Simulation summary

crystal	symmetry	theory	result
Ca2Cr3O8	P-1	r²SCAN+U	one-dimensional r.m.s. amplitude of vibration of calcium atoms at 0 K 0.046 angstrom; one-dimensional r.m.s. amplitude of vibration of chromium atoms at 0 K 0.037 angstrom; one-dimensional r.m.s. amplitude of vibration of oxygen atoms at 0 K 0.054 angstrom
RbIn(SeO4)2	R-3	r²SCAN	one-dimensional r.m.s. amplitude of vibration of rubidium atoms at 0 K 0.058 angstrom; one-dimensional r.m.s. amplitude of vibration of indium atoms at 0 K 0.038 angstrom; one-dimensional r.m.s. amplitude of vibration of selenium atoms at 0 K 0.039 angstrom; one-dimensional r.m.s. amplitude of vibration of oxygen atoms at 0 K 0.067 angstrom
HP-SnPdLa	-	r²SCAN	one-dimensional r.m.s. amplitude of vibration of lanthanum atoms at 0 K 0.036 angstrom; one-dimensional r.m.s. amplitude of vibration of palladium atoms at 0 K 0.043 angstrom; one-dimensional r.m.s. amplitude of vibration of tin atoms at 0 K 0.038 angstrom
B1 LuN	-	r²SCAN	one-dimensional r.m.s. amplitude of vibration of lutetium atoms at 0 K 0.028 angstrom; one-dimensional r.m.s. amplitude of vibration of nitrogen atoms at 0 K 0.053 angstrom
orthorhombic K2SiP2	Ibam	r²SCAN+rVV10	one-dimensional r.m.s. amplitude of vibration of potassium atoms at 0 K 0.066 angstrom; one-dimensional r.m.s. amplitude of vibration of silicon atoms at 0 K 0.051 angstrom; one-dimensional r.m.s. amplitude of vibration of phosphorus atoms at 0 K 0.057 angstrom
rhombohedral GeSe	R-3m	r²SCAN+rVV10	one-dimensional r.m.s. amplitude of vibration of germanium atoms at 0 K 0.047 angstrom; one-dimensional r.m.s. amplitude of vibration of selenium atoms at 0 K 0.045 angstrom
MgZnTe2	P3m1	r²SCAN+rVV10	one-dimensional r.m.s. amplitude of vibration of magnesium atoms at 0 K 0.062 angstrom; one-dimensional r.m.s. amplitude of vibration of zinc atoms at 0 K 0.052 angstrom; one-dimensional r.m.s. amplitude of vibration of tellurium atoms at 0 K 0.042 angstrom
2H-CuYO2	P6_3/mmc	r²SCAN	one-dimensional r.m.s. amplitude of vibration of yttrium atoms at 0 K 0.038 angstrom; one-dimensional r.m.s. amplitude of vibration of copper atoms at 0 K 0.050 angstrom; one-dimensional r.m.s. amplitude of vibration of oxygen atoms at 0 K 0.055 angstrom